Calculated properties

w-AlN, Al self-interstitial, global-minimum configuration found for each charge state / HSE06 (remark: not checked against measurements) / ε(+1/+3) − Ev 3.66 eV / ∂(ε(+3/+1) − E_VBM)/∂P 25 meV/GPa / d[EC − ε(+3/+1)]/dP 18 meV/GPa
ZrHfO₄ [P2₁], W incorporated on the Hf sublattice, ordered alloy / G0W0 from r2SCAN + r2SCAN relaxation energies (remark: spin-orbit coupling matters here, and is left out; less sure for a partly filled d or f shell; a charge may not be stable; the host's gap may be too narrow; not converged with the cell's size; not checked against measurements) / ε(−4/−3) − Ev 5.09 eV
substitutional Ge on the Ga site in freestanding GaSe monolayer / rev-vdW-DF2 (remark: such values missed their lab check) / ε(0/+1) − Ev 1.21 eV / Ec − ε(0/+1) 0.65 eV / vacuum-aligned ε(+1/0) -4.80 eV / ε(−1/0) − Ev 1.71 eV / Ec − ε(−1/0) 0.16 eV / vacuum-aligned ε(0/-1) -4.31 eV
H-adatom defect on free-standing monolayer SnS in the puckered phase / rev-vdW-DF2 (remark: such values missed their lab check) / ε(−1/+1) − Ev 0.93 eV / Ec − ε(−1/+1) 0.58 eV / vacuum-aligned ε(+1/-1) -3.87 eV
ZnGaInO₄ [P2/m], F interstitial defect, cation-ordered cell, M = 2 μB at charge +1, M = 1 μB at charge 0, metastable structure in charge state 0 / r2SCAN (remark: the same atoms are lower as another defect; one charge would lose its carrier to a band; this method missed its lab check) / ε(0/+1) − Ev -0.18 eV / Ec − ε(0/+1) 1.97 eV
In_N defect in a freestanding h-BN monolayer / dielectric-dependent range-separated hybrid r2SCAN (remark: such values missed their lab check) / ε(0/+1) − Ev 2.99 eV / vacuum-aligned ε(+1/0) -4.85 eV / ε(−1/0) − Ev 6.01 eV / vacuum-aligned ε(0/-1) -1.83 eV
hexagonal La₂O₃, Mn incorporated on the La sublattice, global-minimum configuration found for each charge state / HSE06 (remark: not checked against measurements) / ε(−1/0) − Ev 2.28 eV / ∂(ε(0/-1) − E_VBM)/∂P 17 meV/GPa / d[EC − ε(0/-1)]/dP -12 meV/GPa
w-InN, As interstitial defect / r2SCAN with HSE06 band edges + a hydrogenic model with r2SCAN's band mass (remark: an unsure finite-size correction; a lower state may be missing; this method missed its lab check) / ε(+2/+3) − Ev 0.63 eV / Ec − ε(+2/+3) 0.05 eV / ε(+1/+2) − Ev 0.66 eV / Ec − ε(+1/+2) 0.02 eV / ε(0/+1) − Ev 0.67 eV / Ec − ε(0/+1) 0.01 eV
Si₂N₂O [Cmc2₁], vacant N site, global-minimum configuration found for each charge state / HSE06 (remark: the same atoms are lower as another defect; not checked against measurements) / ε(−1/0) − Ev 3.58 eV / ∂(ε(0/-1) − E_VBM)/∂P 20 meV/GPa / d[EC − ε(0/-1)]/dP 38 meV/GPa
vanadium-substituted S site in free-standing monolayer 2H-WS₂ / rev-vdW-DF2 (remark: such values missed their lab check) / ε(0/+1) − Ev 0.15 eV / Ec − ε(0/+1) 1.72 eV / vacuum-aligned ε(+1/0) -5.78 eV / ε(−1/0) − Ev 1.72 eV / Ec − ε(−1/0) 0.15 eV / vacuum-aligned ε(0/-1) -4.21 eV
3C-SiC [F-43m], Co on C's site / DD-RSH-CAM (remark: less sure for a partly filled d or f shell; a lower state may be missing; a charge may not be stable; this method missed its lab check) / ε(−1/0) − Ev 2.41 eV / Ec − ε(−1/0) 0.03 eV
MgO [Fm3̄m], Sb incorporated on the Mg sublattice / G0W0 from r2SCAN + r2SCAN relaxation energies (remark: a charge may not be stable; the host's gap may be too narrow; not converged with the cell's size; not checked against measurements) / ε(0/+1) − Ev 6.87 eV / ε(−1/0) − Ev 6.84 eV